DFT results

Ga4Te2SeS (P3m1), P3m1 order with 0% unlike pairs; PBE+D3(BJ); mean atomic volume 26.3 A^3/atom
PdBr2 (R-3m); HSE06; calculated energy band gap 0.00 eV
rutile (TiO2), +1% biaxial (001) strain at constant perpendicular cell length; GFN1-xTB (tight binding); minimum optical phonon frequency ω_min at the Γ point (imaginary modes negative) -182.4 cm^-1
MgO, two-dimensional crystal; HSE06; calculated energy band gap 4.28 eV
rock-salt TiN (Fm-3m); PBE (remark: without LO-TO splitting); top zone-centre optical mode 507 cm^-1
ZnAgNiTa (P4mm), under 8 GPa; r²SCAN; average DOS within approximately ±0.2 eV of the Fermi level 0.669 states/eV per atom
Na3SbO4 (P-43n), +2% biaxial strain in the (111) plane, other dimensions held; PET-OMat-S (machine-learned potential); strain energy Es 3.549 meV atom⁻¹; half-trace of the in-plane stress tensor (compression negative) 1.704 GPa
Ca2H3PO6 (P-62m), uniaxially strained by +3.6% along [0001], zero transverse strain; LDA (remark: doubtful); hole eff. mass (directional harmonic avg.) 1.369 m₀
FeVSb (F-43m), in the NbFeSb lattice; PBE (remark: without LO-TO splitting); top zone-centre optical mode 231 cm^-1
Ga4SeS3 (P3m1), under 1 GPa; PBE+D3(BJ); (V − V0)/V0 -2.771 %
GePb3C3Sn (Pmm2); rSCAN; average DOS within approximately ±0.2 eV of the Fermi level 0.155 states/eV per atom
tetragonal BiOBr (P4/nmm); PBE+D3(BJ); hole eff. mass (directional harmonic avg.) 1.036 m₀
GeSi3O8 (P2/m), +2% biaxial (001) strain at constant perpendicular cell length; HSE06@PBE; calculated Eg (direct) 4.884 eV
Re3VP4 (Pmm2); PBE; E_form -0.37 eV/atom
CuLa2P2Se (P-6m2); PBEsol; average DOS within approximately ±0.2 eV of the Fermi level 0.825 states/eV per atom
SnGeN2 (Ima2), +1% biaxial strain parallel to (001); PET-OMAD-S+D3(BJ) (machine-learned potential); mean atomic volume 13.7 A^3/atom